Calculated properties

crystal & case & method & remark & O 1s core-level shift (CLS) from the mean O binding energy in the pristine film [eV] \\
\hline
InGaZnO4 in the amorphous state & O atom (neighbours Ga at 1.90 Å (which has 4 O), In at 2.12 Å (5 O), In at 2.30 Å (5 O), In at 2.59 Å (6 O); 3.93 Å from the defect) at an O vacancy (charge +2; the missing O was bonded to 1 In, 1 Ga and 1 Zn; nearest metals In at 2.2 Å, Ga at 2.4 Å, Zn at 2.7 Å, Zn at 2.8 Å and In at 3.2 Å) & r2SCAN ΔSCF & not checked against measurements; a learned potential made the glass; without the cell's charged background, about 0.2 eV higher per unit of positive charge & 0.44 \\